First-principles data

MgCdCl4, point defect V_{Mg}^{0} in a sheet, 24-atom cell by vdW-DF2 => ionization energy 8.2 eV